Simulation summary

RbTl$_{2}$AlF$_{6}$ (Fm-3m) | DFT (r2SCAN) | mass density 6.08 g/cm3 | atomization energy per atom 4.31 eV/atom
LiCrVTe3 (R3c) | r²SCAN+rVV10 | mass density 6.04 g/cm3 | E$_{compound}$ − E$_{competing}$ phases 29 meV/atom | atomization energy per atom 3.65 eV/atom | D(E$_{F}$) 0.15 per eV per atom
Ti$_{6}$PtGe (F4$_{1}$32) | DFT (r2SCAN) | mass density 7.23 g/cm3 | atomization energy per atom 5.30 eV/atom | D(E$_{F}$) 0.934 per eV per atom
SnPSeS$_{2}$ (Pc) | r²SCAN+rVV10 | mass density 4.00 g/cm3 | E$_{compound}$ − E$_{competing}$ phases 4 meV/atom | atomization energy per atom 3.56 eV/atom
URhGa$_{5}$ (P4/mmm) | DFT (r2SCAN) | mass density 9.05 g/cm3 | E$_{compound}$ − E$_{competing}$ phases -37 meV/atom | atomization energy per atom 4.13 eV/atom | D(E$_{F}$) 0.38 per eV per atom
WTeCl7 (C2/m) | r²SCAN+rVV10 | mass density 3.95 g/cm3 | E$_{compound}$ − E$_{competing}$ phases 87 meV/atom | atomization energy per atom 3.13 eV/atom
Li$_{3}$ScCu$_{3}$Al$_{2}$ (P3m1) | DFT (PBE) | mass density 3.84 g/cm3 | E$_{compound}$ − E$_{competing}$ phases 17 meV/atom | atomization energy per atom 3.19 eV/atom | D(E$_{F}$) 0.25 per eV per atom
MnAs$_{2}$ (C2/m) | DFT (r2SCAN) | mass density 6.68 g/cm3 | E$_{compound}$ − E$_{competing}$ phases 209 meV/atom | atomization energy per atom 3.08 eV/atom | D(E$_{F}$) 0.33 per eV per atom
EuTa$_{2}$B$_{6}$ (Immm) | DFT (r2SCAN) | mass density 9.59 g/cm3 | E$_{compound}$ − E$_{competing}$ phases 107 meV/atom | atomization energy per atom 6.72 eV/atom | D(E$_{F}$) 0.18 per eV per atom
VFeSb (F-43m) | DFT (r2SCAN) | mass density 7.56 g/cm3 | atomization energy per atom 4.09 eV/atom | D(E$_{F}$) 0.22 per eV per atom
LiTl2AlF6 (Fm-3m) | r²SCAN+rVV10 | mass density 7.01 g/cm3 | E$_{compound}$ − E$_{competing}$ phases 19 meV/atom | atomization energy per atom 4.54 eV/atom
TiNi$_{3}$ (P6$_{3}$/mmc), NSP calculation | DFT (r2SCAN) | mass density 8.16 g/cm3 | atomization energy per atom 5.11 eV/atom | D(E$_{F}$) 0.276 per eV per atom
Cs$_{8}$Lu$_{3}$Al$_{5}$O$_{16}$ (P2$_{1}$) | DFT (r2SCAN) | mass density 5.43 g/cm3 | E$_{compound}$ − E$_{competing}$ phases 25 meV/atom | atomization energy per atom 5.34 eV/atom
Fe2O(PO4) (I41md) | DFT (r2SCAN) | mass density 4.14 g/cm3 | E$_{compound}$ − E$_{competing}$ phases -34 meV/atom | atomization energy per atom 5.37 eV/atom [measured: Fe2O(PO4) (α, Pnma): density = 4.039 g/cm³ (single crystal)]
NaFeAs (P4/nmm) | r²SCAN+rVV10 | mass density 4.58 g/cm3 | E$_{compound}$ − E$_{competing}$ phases -57 meV/atom | atomization energy per atom 3.43 eV/atom
RbAgSe (P4/nmm) | DFT (r2SCAN) | mass density 5.33 g/cm3 | E$_{compound}$ − E$_{competing}$ phases 15 meV/atom | atomization energy per atom 2.83 eV/atom
Ti$_{2}$N$_{2}$IBr (Pmmn) | rev-vdW-DF2 | mass density 4.67 g/cm3 | E$_{compound}$ − E$_{competing}$ phases 17 meV/atom | D(E$_{F}$) 0.09 per eV per atom
LaSiPS$_{2}$ (Cc) | DFT (r2SCAN) | mass density 3.59 g/cm3 | E$_{compound}$ − E$_{competing}$ phases 88 meV/atom | atomization energy per atom 4.95 eV/atom
K2NiF4-type Sr$_{2}$MnO$_{4}$ | r²SCAN+U | mass density 5.45 g/cm3 | E$_{compound}$ − E$_{competing}$ phases -6 meV/atom
Rb$_{5}$K$_{2}$Pb$_{8}$ (R-3m) | DFT (r2SCAN) | mass density 5.43 g/cm3 | E$_{compound}$ − E$_{competing}$ phases 42 meV/atom | atomization energy per atom 2.18 eV/atom | D(E$_{F}$) 0.33 per eV per atom
Na$_{2}$CdO$_{2}$ (Pbcn) | DFT (PBEsol) | mass density 4.32 g/cm3
FeVO(PO$_{4}$) (C2/c) | r²SCAN+U | mass density 4.02 g/cm3 | E$_{compound}$ − E$_{competing}$ phases 4 meV/atom
Be$_{3}$O(P$_{2}$O$_{7}$) (R3m) | r²SCAN+rVV10 | mass density 2.31 g/cm3 | E$_{compound}$ − E$_{competing}$ phases 158 meV/atom | atomization energy per atom 5.79 eV/atom
LaAlCO (P4/nmm) | r²SCAN+D4 | mass density 4.58 g/cm3